First-principles data

* boron nitride [F-43m], defect pair of H in an interstitial position and a N vacancy, charge +1, spin 1/2, about C3v symmetry, nucleus: B with 3 N at 1.49 to 1.51 Å, 1.98 Å from the atom with the most spin, mean of 3 alike: HSE06 hybrid DFT (remark: in a test radical the isotropic part was over 25% off the all-electron value) principal ¹¹B hyperfine value (smallest in size) 31.5 MHz, principal ¹¹B hyperfine value (middle in size) 32.1 MHz, principal ¹¹B hyperfine value (largest in size) 68.0 MHz, core-polarization part of the isotropic ¹¹B hyperfine coupling -15.7 MHz